- amorphous InGaZnO4 (cooled at 3 K/ps), O atom (neighbours Ga at 1.88 Å (which has 4 O), Ga at 2.00 Å (5 O), In at 2.18 Å (5 O), In at 2.28 Å (5 O); 2.24 Å from the defect) at an O vacancy (charge 0; the missing O was bonded to 3 In; nearest metals In at 1.7 Å, In at 2.1 Å, In at 2.4 Å, Ga at 2.9 Å and Ga at 3.5 Å): HSE06 on r2SCAN geometries (remark: such values missed their lab check; a learned potential made the glass) C_Q(¹⁷O) -2.72 MHz, quadrupolar asymmetry 0.34